compound	symmetry	case	functional	result
B19 AuCd	-	197Au Mössbauer spectrum	r2SCAN	ΔE_Q(Au) 0.19 mm/s; EFG V_zz (Au) 1.56 ×10²¹ V/m²; η_Q(Au) 0.88
Ir3 Rh3 V2	No. 187	193Ir Mössbauer spectrum	r2SCAN	ΔE_Q(Ir) 1.00 mm/s; EFG V_zz (Ir) 6.47 ×10²¹ V/m²; η_Q(Ir) 0.05
Au1 P1 Rb1 S1 Se2	No. 12	197Au Mössbauer spectrum	r2SCAN+rVV10	ΔE_Q(Au) -5.11 mm/s; EFG V_zz (Au) -48.1 ×10²¹ V/m²; η_Q(Au) 0.05
Ag3 Au1 Pd12	No. 123	197Au Mössbauer spectrum	r2SCAN	ΔE_Q(Au) -0.03 mm/s; EFG V_zz (Au) -0.29 ×10²¹ V/m²; η_Q(Au) 0.00
RhAuBi3	P21/c	197Au Mössbauer spectrum	r2SCAN+rVV10	ΔE_Q(Au) -0.95 mm/s; EFG V_zz (Au) -8.81 ×10²¹ V/m²; η_Q(Au) 0.29
Au1 Mn1 Sn2	No. 164	197Au Mössbauer spectrum	r2SCAN	ΔE_Q(Au) -1.04 mm/s; EFG V_zz (Au) -9.81 ×10²¹ V/m²; η_Q(Au) 0.00
Au1 Ir3 La2 Sb4	No. 115	197Au Mössbauer spectrum	r2SCAN	ΔE_Q(Au) -1.04 mm/s; EFG V_zz (Au) -9.79 ×10²¹ V/m²; η_Q(Au) 0.00
Co1 Fe1 Ir1 Ni1	No. 47	193Ir Mössbauer spectrum	r2SCAN	ΔE_Q(Ir) 0.62 mm/s; EFG V_zz (Ir) 3.89 ×10²¹ V/m²; η_Q(Ir) 0.47